LaRu₂SiAs [I4mm], at 4 GPa / HSE (remark: without LO-TO splitting) / highest phonon wavenumber at q = 0 (without LO–TO splitting): 389 cm-1
LiScNiSi [F-43m], +2.4% isotropic strain within the (001) plane / BLYP (remark: doubtful: the differences between the cells may be largely numerical noise or rounding) / lowest q = 0 optical phonon frequency ν_opt (minus sign if imaginary): 165.0 cm-1